Calculated properties

According to DFT (r2SCAN), Y2Ni6Al3Tl in C2/m, No. 12 has a mean bond length at the Al site for 8-fold coordination of 2.535 angstrom and a mean bond length at the Tl site for 8-fold coordination of 2.677 angstrom.